DFT results

K3Ce3US8 [#166] / r2SCAN+rVV10 / other spins edge below the valence band top: 2.14 eV / other spins edge above the conduction band bottom: 0.77 eV
Sr2RuNbO6 [#87] / r2SCAN / spin wave stiffness: 1030 meV Å² / exchange stiffness: 3.3 pJ/m